Compound & Theory & Result \\
\hline
Bi$_{2}$OS$_{2}$(001) [P4/nmm]/CaF$_{2}$(111) [Fm-3m] & r²SCAN+rVV10 with HSE06 band edges & valence-band edge of Bi$_{2}$OS$_{2}$ above that of CaF$_{2}$ 4.29 eV; conduction-band edge of Bi$_{2}$OS$_{2}$ above that of CaF$_{2}$ -4.26 eV \\
B$_{2}$O$_{3}$(01-11) [P3$_{1}$21]/C(111) [Fd-3m] & r²SCAN+rVV10 with HSE06 band edges & valence-band edge of B$_{2}$O$_{3}$ above that of C -2.70 eV; conduction-band edge of B$_{2}$O$_{3}$ above that of C 0.513 eV \\